First-principles data

LaYIn2Bi2Sb2 [Pm, monoclinic] / r2SCAN+rVV10 / volumetric mass density 7.93 g/cm3 / cohesive energy 3.77 eV atom⁻¹ / N(EF) 0.242 per eV per atom
FeV2S4 [C2/m] / r2SCAN, with independent particles / film extinction coefficient at 365 nm 1.61 / film refractive index at 365 nm 3.10
OsSi2 (osmium disilicide) [Cmce, orthorhombic], temperature: 900, bands: hse06, carriers: electrons, doping: 19 / r2SCAN's bands fitted to HSE06's (with spin-orbit coupling) / E_CBM − E_VBM of the bands used (HSE06+SOC) 1.39 eV
W5O14 [Cmmm, orthorhombic] / r2SCAN meta-GGA / rigidity modulus 102 GPa / Young's modulus of elasticity 265 GPa
K6MgBr8 [Fm-3m, cubic] / a fit to the RPA's screening (on r2SCAN's bands) / inverse screening length μ 1.17 Å⁻¹
Sc6Os6Ge3SiB2 [P-6] / r2SCAN meta-GGA / rigidity modulus 122 GPa / Young's modulus of elasticity 301 GPa
PrFeOS2 [Pbcm, orthorhombic], double counting: fixed, bands: pbesol, kelvin: 600, wavelength: 633 / PBEsol+DMFT at 600 K with no U on the anions and a fixed double counting, paramagnetic, from the conductivity under 0.5 eV (remark: as a metal, which may be false) / plasma energy ħω_p from σ1(ω) below 0.5 eV in dynamical mean-field theory 1.76 eV
Mn3SbTe2 [Cm, monoclinic], wavelength: 633, thickness: 10 / r2SCAN, for the best-conducting or the mean polarisation (remark: above a zero of ε1 at 0.95 eV that is too damped to count) / lowest plasmon resonance energy (max-conductivity or avg. polarization) 14.00 eV
BaIr2 [Fd-3m, cubic] / r2SCAN meta-GGA / largest atom-resolved magnetic moment 0.28 Bohr magnetons / saturation magnetisation μ_0M_s 0.10 T / magnitude of the spin polarisation of the Fermi-level density of states 4 % / FM stabilisation energy against the most favourable competing order 6.4 meV per magnetic atom
Li2AgBi [F-43m, cubic] / r2SCAN meta-GGA / volumetric mass density 7.01 g/cm3 / signed distance to the hull of all other phases (positive above) 31 meV per atom / cohesive energy 2.47 eV atom⁻¹ / N(EF) 0.01 per eV per atom
Li2ScAlS4 [C2, monoclinic] / r2SCAN, of the electrons alone, at long wavelengths / birefringence Δn 0.059 / refractive index n 2.436
HfOBr2 [Imm2, orthorhombic] / r2SCAN meta-GGA / net magnetization 0.00 μ_B/atom